DFT results

DFT (r2SCAN) predicts that LiTi2N3 [Immm] has an effective mass of electrons of 0.45 m₀. DFT (r2SCAN) gives PtBi₂S [R3̄m] a reflectivity at 450 nm of 62 %, a reflectivity at 550 nm of 64 %, a reflectivity at 633 nm of 60 % and a reflectivity at 650 nm of 59 %. r²SCAN+rVV10 predicts that CuAu₂GeTe₄ [I4̄] has a stiffness coefficient c16 of 0.0 GPa. r²SCAN+U predicts that Cr₃Sb(PO₄)₆ [P1] has a first-neighbor distance r(P–O) of 1.51 angstrom, a first-neighbor distance r(Cr–O) of 1.82 angstrom and a first-neighbor distance r(Sb–O) of 1.95 angstrom. DFT (r2SCAN) gives Ba₂Ga₃Sn [Pmm2] a smallest gallium–gallium separation d_min of 2.50 angstrom, a first-neighbor distance r(Ga–Sn) of 2.68 angstrom and a first-neighbor distance r(Ba–Ga) of 3.57 angstrom. DFT (r2SCAN) predicts that LaPd₂Sn [P6₃/mmc] has an unscreened plasma energy of the conduction electrons of 4.99 eV, a lowest principal unscreened plasma frequency of 4.05 eV, a lowest volume plasmon energy E_p of 11.44 eV, a plasmonic quality factor −ε_1/ε_2 at 633 nm of 0.08, a solar absorptance of an opaque sample of 44 % and a T_lum (film thickness 10 nm) of 48 %. DFT (r2SCAN) predicts that YSbO4 [C2/c] has a volume of 12 Å³/atom. r²SCAN+rVV10 gives AgGe₂Te₄ [P4̄2m] a V_zz at the Te nucleus of -48.4 ×10²¹ V/m² and an EFG asymmetry parameter η at the Te site of 0.65. DFT (r2SCAN) predicts that Ti₄Ta₂Nb₂W [P1̄] has a number of electrons in occupied 3d states per Ti atom of 2.8, a band center ε_3d − E_F of occupied Ti states of -1.28 eV, a number of electrons in occupied 5d states per Ta atom of 4.1, a band center ε_5d − E_F of occupied Ta states of -1.77 eV, a number of electrons in occupied 4d states per Nb atom of 4.5 and a band center ε_4d − E_F of occupied Nb states of -1.60 eV. DFT (r2SCAN) predicts that Sr₃Ga₂GeSi [Imm2] has a volume of 27 Å³/atom. r²SCAN+rVV10 gives EuZrI₆ [C2/c] a magnetization of 0.24 T. DFT (r2SCAN) gives NiPd₃Cu₄ [P4/mmm] an Im ε_inter at ħω = 0.5 eV of 42, an Im ε_inter at ħω = 0.75 eV of 35, an Im ε_inter at ħω = 1 eV of 38, an Im ε_inter at ħω = 1.25 eV of 32, an Im ε_inter at ħω = 1.5 eV of 29 and an Im ε_inter at ħω = 2 eV of 18. DFT (r2SCAN) gives La₅Ru₂Ag [I4/mcm] a density of electronic states at ε_F of 0.77 per eV per atom. r²SCAN+rVV10 gives CsKSnSeS₂ [C2/m] an effective mass of electrons of 0.65 m₀. r²SCAN+U predicts that Ni2FeO4 [Fd-3m] has a magnetization of 0.33 T and a spin polarization at E_F of -100 %. DFT (r2SCAN) gives Ba3CuAu2 [Pnma] a ⟨q_Bader⟩(Ba) of 1.11 e, a ⟨q_Bader⟩(Cu) of -0.49 e and a ⟨q_Bader⟩(Au) of -1.43 e.